Q: What does r2SCAN+rVV10 give for the band of the O-H stretch of weakly hydrogen-bonded OH bonded to Si (4 modes per cell) at the reacting site after the step O-H* + MoOCl4 → O-MoOCl3* + HCl on α-cristobalite SiO2(101) with 4.9 single silanols per nm² (1.6 nm² cell) (remark: such values missed their lab check in r2SCAN+rVV10; the product may have lower forms)?
A: The lowest harmonic frequency in the band is 3729 1/cm, the highest harmonic frequency in the band is 3792 1/cm, the harmonic vibrational wavenumber for light polarised along the surface normal is 3777 1/cm and the harmonic IR band position for light polarized parallel to the surface is 3746 1/cm.